Simulation summary

formula & symmetry & functional & remark & ratio of bulk to shear moduli (K/G) & longitudinal elastic wave velocity (vl) [km/s] & transverse wave speed cT [km/s] & mean sound velocity vm [km/s] & Debye temperature (ΘD) [K] & minimum phonon thermal conductivity [W/m·K] \\
\hline
hexagonal LaPt3Zn2 & P6/mmm & r2SCAN meta-GGA & metallic, and in good metals electrons carry most of the heat & 2.15 & 4.36 & 2.34 & 2.61 & 297 & 0.73 \\